Formula & System & Method & Result \\
\hline
ZrO2:Fe (6.25 cat%) in the monoclinic P21/c phase with compensating V_O on 1.56% of sites & stress-free, Zr30Fe2O63 SQS supercell, one configuration & r2SCAN+rVV10 & cell angle beta 99.2 deg; cell volume normalized per cation site 34.89 Å³; net cell spin moment with initial moments aligned parallel 10 Bohr magnetons \\
m-phase Hf0.5Zr0.5O2 (P21/c), Ca dopant at 3.12% of cation sites, O vacancies at 1.56% (charge-compensating) and 1.56% (uncompensated) of O sites & stress-free, Zr16Hf15CaO62 SQS supercell, one configuration & r2SCAN+rVV10 & cell angle beta 99.1 deg; cell volume normalized per cation site 34.78 Å³ \\
monoclinic (P21/c) ZrO2 with Y on 12.5% of the cation sites and compensating vacancies on 3.12% of the O sites, with the dopants filling adjacent cation planes in turn, normal to the polar phase's a axis & variable-cell relaxation to zero stress, Zr28Y4O62 supercell & r2SCAN+rVV10 & cell angle beta 98.8 deg; cell volume normalized per cation site 35.76 Å³ \\
Hf0.5Zr0.5O2:Sc (6.25 cat%) in the monoclinic P21/c phase with compensating V_O on 1.56% of sites & in-plane lattice fixed to the polar phase's (001) plane at -1% biaxial strain, most stable orientation of this phase, one Hf15Zr15Sc2O63 special quasirandom structure & r2SCAN+rVV10 & cell angle beta 98.3 deg; cell volume normalized per cation site 34.01 Å³; (σ_xx + σ_yy)/2 with z along the plane normal, tensile positive -5.2 GPa \\
monoclinic (P21/c) HfO2 with Y on 6.25% and Gd on 6.25% of cation sites and compensating vacancies on 3.12% of O sites & stress-free, Hf28Y2Gd2O62 SQS supercell, one configuration & r2SCAN+rVV10 & cell angle beta 98.9 deg; cell volume normalized per cation site 35.04 Å³ \\
P21/c-phase Hf0.25Zr0.75O2 with an uncompensated oxygen-vacancy concentration of 4.69% of oxygen sites & stress-free, Zr24Hf8O61 SQS supercell, one configuration & r2SCAN+rVV10 & cell angle beta 98.9 deg; cell volume normalized per cation site 34.63 Å³ \\
vacancy-compensated P21/c ZrO2 with 12.5 cation% La and 3.12% of the O sites empty (dopants filling adjacent cation layers in sequence, layer normal along c of the polar phase) & variable-cell relaxation to zero stress, Zr28La4O62 supercell & r2SCAN+rVV10 & cell angle beta 97.8 deg; cell volume normalized per cation site 36.17 Å³ \\
monoclinic (P21/c) HfO2 with Sc on 6.25% of the cation sites and F on 3.12% of the anion sites & stress-free, one quasi-random Hf30Sc2O62F2 cell & r2SCAN+rVV10 & cell angle beta 99.3 deg; cell volume normalized per cation site 34.28 Å³ \\
monoclinic (P21/c) ZrO2 with Er on 12.5% of the cation sites and compensating vacancies on 3.12% of the O sites & stress-free, one quasi-random Zr28Er4O62 cell & r2SCAN+rVV10 & cell angle beta 98.9 deg; cell volume normalized per cation site 35.63 Å³ \\
monoclinic (P21/c) ZrO2 with Y on 6.25% of the cation sites and Ta on 6.25% of the cation sites & clamped to the polar phase's (001) plane at 0% biaxial strain, in its own lowest orientation, one quasi-random Zr28Y2Ta2O64 cell & r2SCAN+rVV10 & cell angle beta 98.5 deg; cell volume normalized per cation site 34.87 Å³; (σ_xx + σ_yy)/2 with z along the plane normal, tensile positive -0.8 GPa \\
ZrO2:Bi (18.8 cat%) in the monoclinic P21/c phase with compensating V_O on 4.69% of sites & stress-free, Zr26Bi6O61 SQS supercell, one configuration & r2SCAN+rVV10 & cell angle beta 98.9 deg; cell volume normalized per cation site 36.46 Å³ \\
HfO2:Gd,F (P21/c monoclinic) with 6.25% cation-site Gd and 3.12% anion-site F & stress-free, Hf30Gd2O62F2 SQS supercell, one configuration & r2SCAN+rVV10 & cell angle beta 99.2 deg; cell volume normalized per cation site 34.80 Å³ \\